Computed values

We ran rev-vdW-DF2 on the band of the Al-O stretch of O bonded to two Al and Hf (one mode per cell) at the reacting site after the step O-H* + HfCl4 → O-HfCl3* + HCl on amorphous Al$_{2}$O$_{3}$ surface model (OH coverage = 7.2 nm⁻²) (1.1 nm² surface cell) (remark: one small patch, and a learned potential made the glass; other bonds also changed, which the equation doesn't show; the product may have lower forms) and found that its bond length averaged over the stretching bonds is 1.848 Å.